Calculations on LiYO2 (space group P4/nmm) (constrained to the LiBiO2 lattice) with rev-vdW-DF2 (remark: doubtful) yield a hole effective mass m_h* harmonically averaged over directions of 3.338 m_0.

With PBEsol, we obtain for MgHgZn4Te6 (space group P3m1) a ΔH_f of -0.4 eV atom⁻¹.

Calculations on BaAl2ZrO6 (space group P21/c) with PBEsol yield a S-wave velocity of the polycrystalline material of 3.841 km s⁻¹ and a Debye temperature from elastic constants of 533.5 K.

Calculations on Mg2Zn3O5 (space group Imm2) ((001) plane strained biaxially by -1.5%) with r2SCAN yield a V/N of 12 A^3/atom.

With HSE06, we obtain for Rb2CaMgAs2 (space group P-4m2) a density of 3.348 g/cc, a mean NN distance of 3.121 Å, a lattice constant a of 4.861 Å, a c lattice constant of 8.083 Å and an average distance from the As site to its 4 nearest neighbors of 2.862 Å.

With PBEsol, we obtain for Cd4S3Se (space group Pm) a V/N of 26 A^3/atom.

Calculations on LaZn3Al (space group I4mm) with PET-OMat-S (machine-learned potential) yield a V/N of 20 A^3/atom.

With PBEsol, we obtain for Ru4IrPtNi2Al8 (space group Fmm2) an optical reflectance for 589 nm light of 50.75 %, a refractive index at a wavelength of 589 nm of 2.776, an optical constant k at λ = 589 nm of 2.879, a refractive index at a wavelength of 193 nm of 2.409 and an optical constant k at λ = 193 nm of 1.726.

Calculations on BaPd2AsSb (space group I4/mmm) (+2.25% shear deformation between [001] and [110]) with r2SCAN yield a mean NN distance of 2.801 Å, a d_min(Sb–first shell) of 2.751 Å and a largest Sb–ligand distance in the first coordination shell of 2.986 Å.

Calculations on Ir2ZnAl (space group P4/mmm) with WC (remark: doubtful: it includes the strain energy of another functional's geometry) yield a ΔE relative to the Fm-3m configuration of 15.64 meV per atom.

With HSE06, we obtain for Ba2HfZrF12 (space group C222) ((100) plane strained biaxially by +0.5%) a lattice constant a of 7.611 Å, a lattice parameter b of 11.43 Å, a c lattice constant of 5.564 Å, a density of 5.302 g/cc, a mean NN distance of 2.149 Å and a d_min(Zr–first shell) of 2.036 Å.

As measured, MgO (magnesia, Fm-3m) has a band gap of 7.8 eV. Calculations on MgO (space group Pm-3m) with HSE06 yield a calculated lowest direct band-gap energy E_dir of 5.343 eV and a hole effective mass m_h* harmonically averaged over directions of 1.061 m_0.

With HISS, we obtain for potassium manganese chloride (KMnCl3) (space group Pm-3m) ((111) plane strained biaxially by -1%) (remark: doubtful) a hole effective mass m_h* harmonically averaged over directions of 1.033 m_0.

With LDA, we obtain for Sr2Au10AlGa (space group P-4m2) (remark: doubtful: it includes the strain energy of another functional's geometry) a ΔH_f of -0.5 eV atom⁻¹.

With WC, we obtain for Hf2Ge (space group I4/mcm) (+3% strain applied along the [110] axis) (remark: doubtful) an E_strained − E_unstrained of 10.69 meV per atom.

With PBEsol, we obtain for Co2SiGe (space group Cm) a V/N of 12 A^3/atom.

Calculations on Ru2AgCu3 (space group Amm2) (+1.5% strain applied along the [001] axis) with r2SCAN yield a calculated electronic band gap of 0.0 eV.

With SevenNet-l3i5 (machine-learned potential), we obtain for cadmium hexafluorozirconate (CdZrF6) (space group P-31c) a ΔH_f of -3.2 eV atom⁻¹.

Calculations on In4GaN5 (space group I4/m) (-1.6% strain applied along the [100] axis) with MACE-MPA-0 (machine-learned potential) yield a V/N of 12 A^3/atom.

With r2SCAN, we obtain for SrZrSO6 (space group P312) (remark: doubtful) a hole effective mass m_h* harmonically averaged over directions of 3.465 m_0.

With rVV10, we obtain for C5H3At2N (space group Fmm2) a calculated electronic band gap of 2.2 eV.

Calculations on Ba2ScBiTi2O9 (space group Cmmm) with PBEsol (remark: doubtful) yield an effective mass of electrons of 0.67 m_0.

Calculations on V5Si (space group Cmmm) with rMS-RPBEl yield an average DOS within approximately ±0.2 eV of the Fermi level of 0.895 states/eV per atom.

Calculations on vanadium(III) bromide (VBr3) (space group C2/m) (spin-restricted) with SOGGA11 (remark: doubtful: it includes the strain energy of another functional's geometry) yield a total energy referenced to the ferromagnetically initialised calculation of 686.4 meV per V atom.